First-principles data

| compound | symmetry | system | functional | remark | result |
|---|---|---|---|---|---|
| hexagonal Sr$_{2}$AgPdNi$_{7}$Au | P$\bar{6}$m2, No. 187 | - | BEEF-vdW | - | density of states within about 0.4 eV of the Fermi level 1.105 states/eV per atom; spin polarisation near the Fermi level -43.72 %; largest spin moment on one atom 0.475 μB |
| rhombohedral ordered W$_{1.5}$Mo$_{1.5}$Al (10$\bar{1}$0) surface | R32, No. 155 | film thickness 6.0 Å | r2SCAN | - | mean distance to the nearest neighbour 2.531 Å; distance between the film's outermost nuclei 4.620 Å; shortest distance between two atoms 2.452 Å |
| orthorhombic TiTaMo$_{2}$ (001) surface | Cmcm, No. 63 | film thickness 4.5 Å | r2SCAN+SOC | - | density of states within about 0.2 eV of the Fermi level 1.407 states/eV per atom |
| triclinic B$_{5}$P$_{2}$AsBiSb | P1, No. 1 | - | PET-MAD-S 1.6 (machine-learned potential) | - | transverse speed of sound in a polycrystal 4.316 km/s; elastic Debye temperature 577.3 K |
| monoclinic Pt$_{2}$Co$_{4}$Ni$_{3}$IrAl$_{10}$ | Cm, No. 8 | - | r2SCAN | doubtful | energy of formation -0.73 eV per atom |
| monoclinic Cu$_{4}$GaFe$_{3}$S$_{8}$ | C2, No. 5 | - | MACE-MPA-0 (machine-learned potential) | not the ground state | volume 18.3 Å³ per atom |
| monoclinic BeP$_{2}$ | C2/c, No. 15 | Mg on the P site (Mg$_{P}$) (site 2 of 5), 1 out of 32 | LDA | doubtful | net spin moment of the cell 0.332 μB; largest spin moment on one atom 0.018 μB |
| tetragonal Li$_{2}$VGeO$_{5}$ | P4/nmm, No. 129 | Bi on the Ge site (Bi$_{Ge}$), 1 out of 4 | r2SCAN | - | net spin moment of the cell 3 μB; largest spin moment on one atom 0.602 μB |